Simulation summary

- In-Ga-Bi compound In<sub>2</sub>GaBi (P4/mmm, no. 123): r²SCAN+rVV10 unscreened free-carrier plasma energy ħω_p 8.77 eV, minimum Drude plasma frequency over polarization directions 7.51 eV, lowest plasmon frequency 11.95 eV, localised surface plasmon Q factor (−ε<sub>1</sub>/ε<sub>2</sub>) for 633 nm light 1.6, solar absorptance at zero transmittance 15 %, fraction of daylight transmitted by a 10-nm-thick film 11 %
- LaZr2 (Cmcm): DFT-r2SCAN unscreened free-carrier plasma energy ħω_p 2.63 eV, minimum Drude plasma frequency over polarization directions 1.51 eV, lowest plasmon frequency 11.95 eV, localised surface plasmon Q factor (−ε<sub>1</sub>/ε<sub>2</sub>) for 633 nm light 0.34, solar absorptance at zero transmittance 33 %, fraction of daylight transmitted by a 10-nm-thick film 18 %
- Ca-Ag-Au-In compound Ca<sub>3</sub>Ag<sub>2</sub>AuIn<sub>3</sub> (P-62m, no. 189): DFT-r2SCAN unscreened free-carrier plasma energy ħω_p 4.43 eV, minimum Drude plasma frequency over polarization directions 3.95 eV, lowest plasmon frequency 10.66 eV, localised surface plasmon Q factor (−ε<sub>1</sub>/ε<sub>2</sub>) for 633 nm light 0.53, solar absorptance at zero transmittance 33 %, fraction of daylight transmitted by a 10-nm-thick film 31 %
- lanthanum zinc silicide La<sub>3</sub>Zn<sub>2</sub>Si<sub>2</sub> (C2/m, no. 12): DFT-r2SCAN unscreened free-carrier plasma energy ħω_p 3.02 eV, minimum Drude plasma frequency over polarization directions 2.67 eV, lowest plasmon frequency 12.86 eV, solar absorptance at zero transmittance 47 %, fraction of daylight transmitted by a 10-nm-thick film 25 %, spectral extent of optical hyperbolicity 0.00 eV